Simulation summary

When CuAlO2 [R-3m] is calculated with PET-OMAD, quasi-harmonic to first order (on a structure that the potential relaxed and DFT didn't), the average linear thermal expansion coefficient at room temperature (machine-learning potential) is 7.0 ×10⁻⁶ K⁻¹, the linear thermal expansivity α averaged over 300–1000 K with a machine-learned force field is 9.0 ×10⁻⁶ K⁻¹, the MLIP-predicted mode-averaged Gruneisen parameter at room temperature is 1.18, the axial thermal expansivity along a at room temperature using a machine-learned force field is 11.0 ×10⁻⁶ K⁻¹, the coefficient of thermal expansion in the b direction at room temperature calculated with a machine learning interatomic potential is 11.0 ×10⁻⁶ K⁻¹ and the linear thermal expansion coefficient αc at room temperature calculated with a machine learning interatomic potential is -0.9 ×10⁻⁶ K⁻¹. In the lab, CuAlO2 (R-3m) shows a linear thermal expansion coefficient of 4.1 10⁻⁶/K (delafossite, along c, 298 to 1273 K), a linear thermal expansion coefficient of 11 10⁻⁶/K (delafossite, along a) and a linear thermal expansion coefficient of 4.1 10⁻⁶/K (delafossite, along c).
When LiBO2 [I-42d] is calculated with DFT (PBEsol), the ΔHf is -2.47 eV atom⁻¹. When LiBO2 (P21/c) is measured, the formation enthalpy is -2.6745 eV/atom (298.15 K).